crystal & space group & case & functional & remark & result \\
\hline
B2 BeCu & - & (110) slab, 20.7 Å thick film & PET-OMAD-S (machine-learned potential) & - & surface energy per unit area 1.86 J/m² \\
Co$_{8}$Cu & I4/mmm & - & MEAM (force field) & without LO-TO splitting & ω$_{max}$(Γ) 252 cm-1 \\
CoNi$_{2}$Se$_{4}$ & C2/m & (010) slab, 7.2 Å thick film & HSE & - & density of states within about 0.2 eV of the Fermi energy 0.271 states/eV per atom \\
Mg$_{4}$In$_{2}$N & I4$_{1}$/amd & neutral In-site vacancy, relative to the pure elements, supercell of 28 atoms & SevenNet-l3i5 (machine-learned potential) & - & formation energy E$_{f}$ 0.55 eV \\
chalcopyrite CuInS2 & I-42d & Pt substituting for Cu, 10% Pt & r²SCAN & - & computed energy separation between the highest filled and lowest empty states 0.000 eV \\
Nb$_{2}$Mo$_{2}$C$_{3}$ & C2/m & - & AM05 & - & density of states within about 0.4 eV of the Fermi energy 0.424 states/eV per atom \\
ordered PtS$_{0.5}$Se$_{1.5}$ & - & neutral Pt on the Se site (site 1 of 2) in a sheet, relative to the pure elements, supercell of 24 atoms & PET-OMat-S (machine-learned potential) & - & formation energy E$_{f}$ 2.14 eV \\
W5Ta2Mo2 & Immm & - & WC & doubtful: it includes the strain energy of another functional's geometry & formation enthalpy -0.11 eV per atom \\
ordered Al$_{0.25}$In$_{0.75}$As$_{0.25}$Sb$_{0.75}$ & Cm & - & OFR2 & - & cell volume per atom 31.2 Å³ per atom \\
Ru$_{4}$Ir$_{4}$Ni & I4/mmm & (001) slab, 5.6 Å thick film & GGA-PBEsol & - & surface energy per unit area 3.34 J/m² \\
LaIn$_{6}$ & P4/nbm & - & r²SCAN & doubtful & density of states within about 0.4 eV of the Fermi energy 0.250 states/eV per atom \\
Ti5NbIr6 & Immm & neutral Ti vacancy (next to 8 Ir, 2 Nb and 2 Ti), 24-atom cell & MVS & - & density of states within about 0.4 eV of the Fermi energy 0.638 states/eV per atom \\
FePt4 & I4/m & - & r²SCAN & - & formation enthalpy -0.19 eV per atom \\
ZrPtIn & F$\bar{4}$3m & neutral In-site vacancy, 24-atom simulation cell & r²SCAN & - & average outward movement of the atoms coordinating the defect site 0.025 Å; maximum change in position of a host atom 0.034 Å \\
Ge2Si5C5 & P3m1 & neutral Ge vacancy (3-fold site), 48-atom cell, from the pure elements & r²SCAN & - & formation energy E$_{f}$ 5.61 eV \\
CaNiAsN & P4/nmm & - & r²SCAN+rVV10 & - & cell volume per atom 14.6 Å³ per atom \\